PBEsol+DMFT gives the (100) surface of WFePt2 [I4/mmm] (3.8 Å film) a largest lasting moment of a d shell in the paramagnet of 2.383 μB and a largest instantaneous moment of a d shell of 2.673 μB. PBEsol+DMFT gives a vanadium dopant on an iron site (next to 8 Fe) in D03 Fe$_3$Si (on 1 of 24 sublattice sites) a largest lasting moment of a d shell in the paramagnet of 2.312 μB and a largest instantaneous moment of a d shell of 2.586 μB.